crystal, symmetry, system, experiment, theory, result
AgAlMg2, Cmcm, -, -, r2SCAN meta-GGA, resistivity times mean free path along worst axis 20.4 ×10⁻¹⁶ Ω m²
LaMg3Rh8, R3m, -, -, r2SCAN meta-GGA, states at the Fermi level per eV per atom of its element (La 5d) 0.19; states at the Fermi level per eV per atom of its element (La 4f) 0.035; states at the Fermi level per eV per atom of its element (Rh 4d) 1.10
aluminium metaphosphate, Cc, -, "AlP3O9 (cubic, I-43d): density = 2.71 g/cm³", r2SCAN meta-GGA, shear modulus 65.0 GPa; Young's modulus 152 GPa; Poisson ratio 0.17; density 2.88 g/cm³; hydrostatic bulk modulus 74.5 GPa; universal anisotropy index 0.25
HgO8RuS2, P-1, -, -, HSE06 hybrid DFT, calculated band gap 1.3 eV
F7HgTlZr, Cmcm, -, -, r2SCAN meta-GGA, field gradient Vzz (Tl) -5.59 ×10²¹ V/m²; field gradient's asymmetry (Tl) 0.78; field gradient Vzz (Zr) 1.44 ×10²¹ V/m²; field gradient's asymmetry (Zr) 0.90; quadrupole coupling size (Zr) 6.11 MHz; highest NQR line (Zr) 1.64 MHz
Al6Ge4PtY2, R-3m, -, -, r2SCAN meta-GGA, mean Bader basin volume (Y) 16.5 Å³; mean Bader basin volume (Pt) 40.0 Å³; mean Bader basin volume (Al) 8.1 Å³; mean Bader basin volume (Ge) 34.5 Å³
Ca6Sb3As, P21/c, -, -, r2SCAN+rVV10, calculated least direct gap 1.28 eV; calculated band gap with spin-orbit coupling 1.21 eV
Ag4In3Sr2Zn, P-4m2, -, -, r2SCAN meta-GGA, "electrons per atom (filled shells, Ag 4d) 9.8; band centre from the Fermi level (filled shells, Ag 4d) -5.09 eV; electrons per atom (filled shells, Zn 3d) 10; band centre from the Fermi level (filled shells, Zn 3d) -7.42 eV; electrons per atom (filled shells, In 5s) 1.5; band centre from the Fermi level (filled shells, In 5s) -5.56 eV"
Cu3RuZn4, P4/mmm, -, -, r2SCAN meta-GGA, interband ε2 (3 eV) 10; interband ε2 (5 eV) 8.5
Ga2RuV5, P-4m2, -, -, r2SCAN meta-GGA, quadrupole coupling size (Ga) 6.52 MHz; highest NQR line (Ga) 3.28 MHz
AgAl2Cu3, C2/c, -, -, r2SCAN meta-GGA, field gradient Vzz (Ag) 3.57 ×10²¹ V/m²; field gradient's asymmetry (Ag) 0.21; field gradient Vzz (Al) -0.52 ×10²¹ V/m²; field gradient's asymmetry (Al) 0.70; quadrupole coupling size (Al) 1.86 MHz; highest NQR line (Al) 0.516 MHz
As4Ca2Na4Si, Cc, -, -, r2SCAN+rVV10, formation energy -0.8 eV/atom
InO6RhSb, P-31c, 121Sb Mössbauer spectrum, -, r2SCAN meta-GGA, isomer shift against InSb (Sb) 7.04 mm/s; quadrupole coupling (Sb) -2.54 mm/s; field gradient Vzz (Sb) 5.80 ×10²¹ V/m²; field gradient's asymmetry (Sb) 0.00
MgPtCu2, P4/mmm, -, -, r2SCAN meta-GGA, elastic constant (C11) 206 GPa; elastic constant (C12) 112 GPa; elastic constant (C13) 120 GPa; elastic constant (C33) 207 GPa; elastic constant (C44) 98.1 GPa; elastic constant (C66) 81.2 GPa
Y4N2Se2S, C2/m, -, -, r2SCAN+SOC, valence spin splitting 0.00 meV; valence spin splitting coefficient α 0.00 eV Å; conduction spin splitting 0.00 meV; conduction spin splitting coefficient α 0.00 eV Å
Br2I2SeTl6, C2/m, -, -, r2SCAN+rVV10, energy above hull 53 meV/atom; cohesive energy 2.75 eV/atom; density 7.37 g/cm³; formation energy with spin-orbit coupling -0.607 eV/atom
Br6EuFr2Na, Fm-3m, -, -, r2SCAN+rVV10, field gradient Vzz (Fr) -0.56 ×10²¹ V/m²; field gradient's asymmetry (Fr) 0.00; field gradient Vzz (Na) 0.007 ×10²¹ V/m²; field gradient's asymmetry (Na) 0.00; quadrupole coupling size (Na) 0.017 MHz; highest NQR line (Na) 0.009 MHz
silicon dioxide, C2/c, -, "SiO2 (amorphous): electronic permittivity = 2.13; SiO2 (quartz, P3121): refractive index = 1.544 (at 589 nm, birefringent), size of the birefringence = 0.00911 (single crystal, at 589 nm)", r2SCAN shifted to the HSE06 gap, refractive index at long wavelengths 1.43; electronic permittivity 2.05; refractive index at 589 nm 1.44; birefringence at long wavelengths 0.002; birefringence at 589 nm 0.002; Abbe number 89
C16H24CoN6O12, P-1, -, -, r2SCAN+rVV10, site moments (Co) 2.59 μB
SbSe3Y, R-3, -, -, r2SCAN+rVV10, field gradient Vzz (Se) -16.4 ×10²¹ V/m²; field gradient's asymmetry (Se) 0.43
CeGeO, I4/mmm, -, -, HSE06 hybrid DFT, calculated band gap 0.0 eV
GaSn6Sr2, Amm2, -, -, r2SCAN meta-GGA, resistivity times mean free path along worst axis 62.7 ×10⁻¹⁶ Ω m²
B2Co2Ho, I4/mmm, -, -, r2SCAN meta-GGA, nearest neighbours (Co–B) 1.98 Å; nearest neighbours (Ho–B) 2.86 Å
Au3C6CoKN6, P312, -, -, r2SCAN meta-GGA, field gradient Vzz (K) 1.10 ×10²¹ V/m²; field gradient's asymmetry (K) 0.00; quadrupole coupling size (K) 1.60 MHz; highest NQR line (K) 0.800 MHz; field gradient Vzz (Co) 11.4 ×10²¹ V/m²; field gradient's asymmetry (Co) 0.00
Fr2KGdBr6, Fm-3m, -, -, r2SCAN+SOC, "orbital moments (spins along a, Gd) 0.016 μB"
OPS3Tl3, P63, -, -, r2SCAN+rVV10, distance to the next valence band 0.00 eV
AgGa3Mg2, Fmmm, -, -, r2SCAN meta-GGA, absorption of a small sphere in water (400 to 700 nm) 10 μm²/μm³; absorption of a small sphere in water (700 to 1350 nm) 2.6 μm²/μm³
AlMg2Ni3, R-3m, -, -, r2SCAN meta-GGA, field gradient Vzz (Mg) -0.23 ×10²¹ V/m²; field gradient's asymmetry (Mg) 0.00; quadrupole coupling size (Mg) 1.11 MHz; highest NQR line (Mg) 0.333 MHz; field gradient Vzz (Ni) -5.08 ×10²¹ V/m²; field gradient's asymmetry (Ni) 0.60
C2F6O3, P-1, -, -, r2SCAN+rVV10, mean Bader charge (C) 2.51 e; mean Bader charge (O) -0.35 e; mean Bader charge (F) -0.66 e
Co3La8, R-3, -, -, r2SCAN meta-GGA, elastic constant (C15) -1.8 GPa
In2Na3O6Y, C2/m, -, -, r2SCAN meta-GGA, nearest neighbours (In–O) 2.21 Å; nearest neighbours (Y–O) 2.28 Å; nearest neighbours (Na–O) 2.39 Å
Co2Ga3IrZr3, P-62m, -, -, r2SCAN meta-GGA, mean interband ε2 from 800 to 2500 nm 22